DFT results

r²SCAN run on Co1 P1 Y1 (space group P-6m2) finished: highest spin moment in any atom-centred sphere = 0.80 μB
r2SCAN+rVV10 run on Ag1 S8 V4 (space group Pm) finished: highest spin moment in any atom-centred sphere = 0.86 μB
r²SCAN run on In6 O12 Re1 (space group R-3) finished: highest spin moment in any atom-centred sphere = 0.43 μB
r²SCAN run on Fe2 Sn3 Ti3 (space group P-62m) finished: highest spin moment in any atom-centred sphere = 2.16 μB, avg. spin splitting (VBM − 1 eV to VBM) = 0.013 eV, avg. spin splitting (CBM to CBM + 1 eV) = 0.014 eV, largest transport spin polarization = 0.0 %, stabilization energy of the best altermagnetic state over the best competing magnetic state = 46 meV per magnetic atom
r2SCAN+rVV10 run on NbVS4 (space group Pm) finished: highest spin moment in any atom-centred sphere = 1.13 μB
r²SCAN run on Fe1 Mn2 Ru1 (space group I4/mmm) finished: highest spin moment in any atom-centred sphere = 3.43 μB
r²SCAN run on Na6IrO6 (space group R-3) finished: highest spin moment in any atom-centred sphere = 1.22 μB
r²SCAN run on CrPd6Ga (space group P4/mmm) finished: highest spin moment in any atom-centred sphere = 3.31 μB
r2SCAN+U run on Ag1 Cr1 O7 P2 (space group P2_1/c) finished: highest spin moment in any atom-centred sphere = 2.42 μB, avg. spin splitting (VBM − 1 eV to VBM) = 0.009 eV, avg. spin splitting (CBM to CBM + 1 eV) = 0.014 eV, stabilization energy of the best altermagnetic state over the best competing magnetic state = 0.0 meV per magnetic atom
r²SCAN run on LaCoNi (space group Imma) finished: highest spin moment in any atom-centred sphere = 1.51 μB, stabilization energy of the best altermagnetic state over the best competing magnetic state = -252 meV per magnetic atom
r²SCAN run on Gd1 Tl3 (space group Pm-3m) finished: highest spin moment in any atom-centred sphere = 7.23 μB
r2SCAN+U run on Ba2 Fe1 O4 (space group Pnma) finished: highest spin moment in any atom-centred sphere = 2.99 μB, stabilization energy of the best altermagnetic state over the best competing magnetic state = -11 meV per magnetic atom